crystal	symmetry	system	method	frequency at 50% cumulative lattice thermal conductivity for 100 nm grains [cm-1]	frequency at 90% cumulative lattice thermal conductivity for 100 nm grains [cm-1]
ordered Mg0.5Zn0.5GeO3	C2/c	temperature: 300 K	r2SCAN	81	289
InSe2O5F	C2221	temperature: 300 K	r2SCAN	41	114
Ba8Zr3Sb4O24	I4/mmm	temperature: 300 K	r2SCAN	66	235
Sr4HfO6	R-3c	temperature: 300 K	r2SCAN	68	242
YScSi2O7	C2	temperature: 300 K	r2SCAN	98	322
ScZrMoO6	P42nm	temperature: 300 K	r2SCAN+U	108	254
tellurite (TeO2)	-	temperature: 300 K	r2SCAN+rVV10	52	263
PbTi2O6	C2/m	temperature: 600 K	r2SCAN	105	502
SnGeO4	I41md	at 300 K	r2SCAN	125	308
Zn7P10	Fdd2	temperature: 300 K	r2SCAN	38	158
ZnIr2Se4	Fd-3m	temperature: 300 K	r2SCAN	60	151
MgZnTe2	P3m1	at 300 K	r2SCAN+rVV10	50	86